Calculated properties

According to DD-RSH-CAM, the O interstitial (O_i) in alpha-aluminum trifluoride has an O–F nearest-neighbour bond length for charge +2 of 1.20 Å, an O–F nearest-neighbour bond length for charge +1 of 1.27 Å, an O–F nearest-neighbour bond length for charge 0 of 1.36 Å and an O–Al nearest-neighbour bond length for charge -1 of 1.73 Å.